{"compound": "cubic SrRuS₃", "space_group": "No. 221", "method": "LDA", "density of states within about 0.2 eV of the Fermi level [states/eV per atom]": 1.112, "spin polarisation near the Fermi level [%]": -0.96, "largest spin moment on one atom [μB]": 1.234}
{"compound": "hexagonal NiFe", "space_group": "No. 187", "method": "LDA", "density of states within about 0.2 eV of the Fermi level [states/eV per atom]": 1.031, "mean Fermi velocity [10⁵ m/s]": 3.026, "spin polarisation near the Fermi level [%]": -32.87, "largest spin moment on one atom [μB]": 2.258, "experiment": "Fe0.5Ni0.5 (alloy, Fm-3m): ordered moment = 2.54 μB (single crystal, for Fe, 300 K, disordered, neutron scattering)"}